Simulation summary

Mg2ZnN2(110) surface [I4/mmm], 6.6 Å film by r²SCAN -> surface energy σ 0.7 J/m2
Ag4Sn(101) surface [I4/m], 3.5 Å film by r²SCAN -> surface energy σ 0.9 J/m2
KCuS(001) surface [Pnma], 15.5 Å film by PET-OMat-S (machine-learned potential) -> surface energy σ 0.3 J/m2
Pd5Te(010) surface [C2/m], 7.9 Å film by vdW-DF-cx (remark: doubtful: it includes the strain energy of another functional's geometry) -> surface energy σ 1.9 J/m2
LaSc5Zn4(101) surface [P4/mmm], 9.8 Å film by r²SCAN -> surface energy σ 1.4 J/m2
ScCoTiSi2(010) surface [C2/m], 5.8 Å film by r2SCAN+rVV10 -> surface energy σ 2.5 J/m2
Ca4ZnAl(110) surface [P4/mmm], 13.0 Å film by GGA-PBEsol -> surface energy σ 0.7 J/m2
ScCo2BSi(100) surface [I4mm], 3.6 Å film by PET-OMat-S (machine-learned potential) -> surface energy σ 2.3 J/m2
IrSn4(100) surface [P4/nbm], 9.5 Å film by WC (remark: doubtful: it includes the strain energy of another functional's geometry) -> surface energy σ 1.1 J/m2
In2SnTeO8(010) surface [Cmmm], 10.5 Å film by MACE-MPA-0 (machine-learned potential) -> surface energy σ 0.5 J/m2
Ni3Cu4(001) surface [C2/m], 10.4 Å film by r²SCAN -> surface energy σ 2.1 J/m2
RhCo2Al3(110) surface [P4/mmm], 8.2 Å film by r²SCAN (remark: doubtful) -> surface energy σ 2.2 J/m2